Simulation summary

1. Bi₂Ba₇O₁₂ [R32], (101̄1) surface: r2SCAN+rVV10 specific surface energy 0.93 J m-2
2. AsPSe3 [P21/c], (010) surface: r2SCAN+D4 specific surface energy 0.15 J m-2
3. Cu₄NiGe [P2₁/m], (001) surface, spin-paired calculation: DFT-r2SCAN specific surface energy 1.32 J m-2
4. V₄CdMg₃F₁₆ [Immm], (010) surface: r2SCAN+U specific surface energy 0.78 J m-2
5. TcTiZr [P3m1], (112̄0) surface: DFT-PBEsol specific surface energy 2.17 J m-2
6. scheelite-type yttrium orthovanadate [I4₁/a], (213) surface: DFT-r2SCAN specific surface energy 1.07 J m-2
7. ScZn₂SbO₆ [R3], (101̄4) surface: DFT-r2SCAN (remark: may be polar) specific surface energy 1.73 J m-2
8. Ta6C5 [Cmmm], (100) surface: DFT-r2SCAN specific surface energy 1.85 J m-2
9. SnRu₄Ta₂Ge [P4/mmm], (111) surface: DFT-r2SCAN specific surface energy 2.12 J m-2
10. Zn₇CdRh₈Sb₈ [Immm], (112) surface: r2SCAN+rVV10 specific surface energy 1.17 J m-2
11. V₃Ta₂S₈ [C2/m], (010) surface: DFT-r2SCAN specific surface energy 0.72 J m-2
12. Pb₄AuPt₃ [P3̄m1], (101̄0) surface: DFT-r2SCAN specific surface energy 0.62 J m-2